First-principles data

* ε-Fe2N-type W₂C, +1.2% biaxial strain parallel to (101̄0): PET-OMat-S (machine-learned potential) E_strain 6.061 meV atom⁻¹, mean in-plane normal stress in the tension-positive convention 6.139 GPa
* Bi8Te9 in R-3m, -1% biaxial strain in the (0001) plane: rVV10 E_strain 1.353 meV atom⁻¹, mean in-plane normal stress in the tension-positive convention -0.608 GPa
* ordered In₀.₇₅Ga₀.₁₂₅Al₀.₁₂₅N in P3m1, #156, under uniaxial strain of -4.5% in the [0001] direction, other dimensions fixed: PBEsol (remark: doubtful) E_strain 24.34 meV atom⁻¹
* α-quartz SiO₂, ε_[0001] = -3.6%, uniaxial: BKS (force field) E_strain 5.652 meV atom⁻¹, uniaxial stress (+ tensile, − compressive) -3.981 GPa
* ordered Mo₀.₂₅W₀.₇₅Se₂, 2D sheet, both in-plane lattice constants changed by +2%: Stillinger-Weber (force field) E_strain 11.29 meV atom⁻¹, mean in-plane 2D stress (positive = tensile) 2.772 N/m
* TiTa₃Co₈ in P4̄m2, #115, -3% biaxial strain parallel to (001): PBEsol (remark: doubtful) E_strain 31.65 meV atom⁻¹
* rock-salt ZnO in Fm3̄m, #225, under biaxial strain of +1% in the (001) plane, other dimensions fixed: rigid-ion Morse (force field) E_strain 2.411 meV atom⁻¹, mean in-plane normal stress in the tension-positive convention 4.123 GPa
* ordered PbHf₀.₅Ti₀.₅O₃ in Pmm2, #25, +0.8% biaxial strain parallel to (001): PBE E_strain 0.953 meV atom⁻¹, mean in-plane normal stress in the tension-positive convention 1.442 GPa
* Co2Ag in I4/mmm, -3.6% biaxial strain in the (001) plane: MACE-MPA-0 (machine-learned potential) E_strain 10.80 meV atom⁻¹, mean in-plane normal stress in the tension-positive convention -4.668 GPa
* InBNSb in R3m, -0.75% uniaxial strain along [11-20]: SevenNet-l3i5 (machine-learned potential) E_strain 0.148 meV atom⁻¹, uniaxial stress (+ tensile, − compressive) -0.357 GPa
* B2 TiCo in Pm3̄m, #221, under uniaxial strain of -2.25% in the [111] direction, other dimensions fixed: PBE (remark: doubtful) E_strain -7.987 meV atom⁻¹, uniaxial stress (+ tensile, − compressive) -8.315 GPa
* Mg₆CdFeO₈ in P4/mmm, #123, -0.5% biaxial strain parallel to (001): PET-OMat-S (machine-learned potential) E_strain 0.405 meV atom⁻¹, mean in-plane normal stress in the tension-positive convention -1.253 GPa
* Co₃PtGeSi₃ in R3, #146, -1.2% biaxial strain parallel to (0001): PET-MAD-S 1.6 (machine-learned potential) E_strain 2.284 meV atom⁻¹, mean in-plane normal stress in the tension-positive convention -2.724 GPa
* LuTaO₄ in P2/c, #13, +1.5% biaxial strain parallel to (001): PBE (remark: doubtful) E_strain 4.118 meV atom⁻¹
* Sr₂PbSnO₆ in C2/m, #12, +1.5% biaxial strain parallel to (001): PBE E_strain 3.629 meV atom⁻¹, mean in-plane normal stress in the tension-positive convention 2.731 GPa
* HfZrN in Cmmm, -2.4% biaxial strain in the (100) plane: SevenNet-l3i5 (machine-learned potential) E_strain 18.25 meV atom⁻¹, mean in-plane normal stress in the tension-positive convention -7.779 GPa